Computed values

With r2SCAN+rVV10, we obtain for the 119Sn nuclear gamma resonance (NGR) spectrum of Sr3Sn2As4 (strontium tin arsenide) [C2/c] a Sn IS vs. CaSnO3 or SnO2 of 1.85 mm/s, a Sn quadrupole splitting of 0.98 mm/s, a Sn-site V_zz of -11.4 ×10²¹ V/m² and an electric field gradient asymmetry η at the tin nucleus of 0.47.
Calculations on the Sc-Ni-Al compound ScNiAl3 [P21/m] with DFT-r2SCAN yield an avg. Bader charge (Sc) of 1.46 e, an avg. Bader charge (Ni) of -3.78 e and an avg. Bader charge (Al) of 0.77 e.